Computed values

| Formula | Symmetry | System | Functional | Remark | Result |
|---|---|---|---|---|---|
| interstitial H in amorphous In-Zn oxide (In:Zn = 2:1) | - | 168-atom sample no. 5, Fermi level at the conduction band minimum, against ½H2 | HISS | a learned potential made the glass; not checked against measurements | minimum formation energy across sites in the -1 charge state, excluding non-hydride configurations at -1 0.20 eV |
| lead zirconium titanium oxide Pb2ZrTiO6 | R3m | gallium on the titanium site | HSE06 | a lower state may be missing; the host's gap is unsure; not checked against measurements | transition level (-/3+) above Ev 0.38 eV; transition level (-/3+) below Ec 3.53 eV |
| O vacancy near the interface of an amorphous HfO2 layer on a WS2 monolayer | - | 1.6 Å into the amorphous HfO2 from interface 2, at a site bonded to 3 Hf | TASK | one site in one model; shallow levels aren't counted; the defect moves or rebonds away from this site; a lower structure may be missing | thermodynamically stable charge state over the entire 1L-WS2 band gap 2 e |
| reaction Mo(CH2CHCH2)Cp(CO)2* → MoCp(CO)2* + CH2CHCH2* on Mo(321) | - | - | r2SCAN+rVV10//rev-vdW-DF2 | the same calculation in rev-vdW-DF2 missed its lab check; DFT didn't follow the whole path | transition-state energy referenced to the vapour-phase reactant -5.72 eV |